Computed values

Compound & Symmetry & Case & Functional & Remark & Result \\
\hline
elementary step MoO$_{2}$(C$_{2}$H$_{5}$)I* + * → MoO$_{2}$I* + C$_{2}$H$_{5}$* on Mo(110) & - & - & rev-vdW-DF2 & this method missed its lab check & intrinsic activation energy of the surface step, from the adsorbed reactant 0.45 eV \\
Bi-substituted m-phase ZrO$_{2}$ (P21/c) with a Bi cation fraction of 18.8% and a compensating O-vacancy fraction of 4.69% & - & stress-free, Zr$_{26}$Bi$_{6}$O$_{61}$ SQS supercell, one configuration & DFT-LDA & not checked against measurements & average high-frequency dielectric constant ε$_{∞}$ 5.65 \\
bulk InP (F-43m) in which 3.12% of the phosphorus sites are occupied by bismuth (impurity density 6.1×10²⁰ cm⁻³) & - & neutral dopants in a periodic supercell, lattice constants fixed at the undoped r2SCAN+rVV10 values, without SOC & HSE06 on r2SCAN geometries & not checked against measurements & number of free carriers per dopant atom in the host bands 0.00; computed band gap of the pristine host 1.393 eV; computed E$_{g}$ between filled and empty bands (doped supercell, sampled k-points) 1.281 eV \\
alpha-gallium(III) oxide & R-3c, No. 167 & Ag substitutional on Ga & hybrid DFT (HSE06) & - & zero-phonon energy for hole capture at a centre of charge -1 2.40 eV; relaxation energy for hole capture in charge state -1 0.96 eV; average phonon energy ⟨ħω⟩ for hole trapping at a defect of charge -1 56 meV; lower bound on the Huang–Rhys factor S for hole capture in charge state -1 17.1; classical nonradiative hole-trapping barrier (defect charge -1 before capture) 0.55 eV; vertical emission energy for radiative hole capture by the -1 state 1.45 eV \\
NF$_{3}$ on amorphous SiO$_{2}$ with 4.1 Si-CH$_{3}$ groups/nm² & - & molecularly adsorbed at 0.69 per nm² & ωB97M-V//r2SCAN+rVV10 & not checked against measurements; one small patch, and a learned potential made the glass; at best metastable, as a reacted form is lower in r2SCAN+rVV10 & adsorption energy E$_{ads}$ (negative = exothermic) -0.32 eV \\
HfZrO4 & Pc & interstitial O, polar orthorhombic phase, Hf and Zr in alternate (001) planes, charge +1, spin 1/2, about C1 symmetry, nucleus: Zr with 7 O at 2.03 to 2.28 Å, 4.57 Å from the atom with the most spin & PBEsol on HSE06 geometries & this charge is never the stable one; the isotropic part is numerically unsure by about 3 MHz; the isotropic part lacks core polarization & ⁹¹Zr isotropic hyperfine coupling constant -8.93 MHz \\
Mo((CH3)3CN)2(N(CH3)2)(NH) adsorbed on Mo/N-terminated β-Mo2N(001) & - & - & optB88-vdW//rev-vdW-DF2 & the same calculation in rev-vdW-DF2 missed its lab check; the program warned about an electronic state & E$_{f}$ (vs. Mo(s), CH$_{4}$(g), NH$_{3}$(g), H$_{2}$(g)) 2.78 eV \\
aqueous conversion of [CrO2Cl2(H2O)2] (distorted octahedral, singlet) to [CrO2Cl2] (tetrahedral, singlet) & - & any H2O consumed or released counted as liquid water & PBE0-D3(BJ)/SMD//B3LYP-D4 with no outer waters & not checked against measurements & standard-state Gibbs free energy change (25 °C) -30.9 kJ mol⁻¹ \\
interstitial H in amorphous In-Ga-Zn-O with an In:Ga:Zn atomic ratio of 2:1:1 & - & charge +1, hydroxyl O bonded to In at 2.20, 2.29 and 2.34 Å, next O at 1.73 Å from H & DFT (r2SCAN) & a learned potential made the glass; this method's wavenumbers just missed their lab check & O-H stretching vibration wavenumber without anharmonic correction 3109 1/cm; r(O–H) 0.997 angstrom; Bader net charge on hydrogen 0.62 e \\
gaseous SiN⁺ & - & triplet, cation of: silicon mononitride & ωB97M-V//ωB97X-D3(BJ) & the singlet is spin-contaminated, so the true gap is probably about twice this & ΔE(triplet → singlet) excluding zero-point energy 0.63 eV \\
nitrided GeO$_{2}$ on (001) germanium & - & O atom (bonded to 2 Ge at 1.75 to 1.76 Å with an angle of 120°; 5.0 Å into the amorphous GeO2 from the interface) in a stack & HSE06 ΔSCF & atoms' shifts narrowly missed their lab check; one small model of the interface & O 1s core-level shift with respect to the mean binding energy in the a-GeO$_{2}$ interior -0.17 eV \\
free-standing hexagonal BN monolayer with one N atom replaced by B & - & - & dielectric-dependent range-separated hybrid r2SCAN & the conduction band edge is a weakly bound state; such values missed their lab check & (+/0) donor level below the conduction band 6.68 eV; (0/-) acceptor level below the conduction band 2.80 eV \\